Calculated properties

According to DFT (r2SCAN), monoclinic LiYSiO₄ in P2₁/c, No. 14 has an average Bader volume of Li of 3.2 Å³, an average Bader volume of Y of 12.5 Å³, an average Bader volume of Si of 2.8 Å³ and an average Bader volume of O of 16.1 Å³. At the DFT (r2SCAN) level, Zr3SnN2 in P63/mmc shows an average Bader volume of Zr of 13.7 Å³, an average Bader volume of Sn of 26.5 Å³ and an average Bader volume of N of 12.5 Å³. At the DFT (r2SCAN) level, cubic TaRuRhAl in F-43m, No. 216 shows an average Bader volume of Ta of 12.8 Å³, an average Bader volume of Ru of 20.2 Å³, an average Bader volume of Rh of 19.4 Å³ and an average Bader volume of Al of 6.4 Å³. According to DFT (r2SCAN), orthorhombic Mo₃RhB₃ in Cmcm, No. 63 has an average Bader volume of Mo of 12.7 Å³, an average Bader volume of Rh of 14.2 Å³ and an average Bader volume of B of 8.0 Å³. According to DFT (r2SCAN), orthorhombic Sr₂Zn₂In₃ in Cmcm, No. 63 has an average Bader volume of Sr of 21.0 Å³, an average Bader volume of Zn of 23.1 Å³ and an average Bader volume of In of 34.0 Å³. According to DFT (r2SCAN), orthorhombic NiPtP in Pmn2₁, No. 31 has an average Bader volume of Ni of 10.5 Å³, an average Bader volume of Pt of 17.4 Å³ and an average Bader volume of P of 12.6 Å³. At the r²SCAN+rVV10 level, rhombohedral P₂TeSe₆ in R3, No. 146 shows an average Bader volume of P of 14.9 Å³, an average Bader volume of Te of 23.2 Å³ and an average Bader volume of Se of 31.4 Å³. According to DFT (r2SCAN), Na2PtSe2 in Cmc21 has an average Bader volume of Na of 9.8 Å³, an average Bader volume of Pt of 26.4 Å³ and an average Bader volume of Se of 33.4 Å³.